DFT results

formula; symmetry; functional; net moment [μB/atom]
Sc4RhPt6Ga6; Im-3m; r²SCAN; 0.00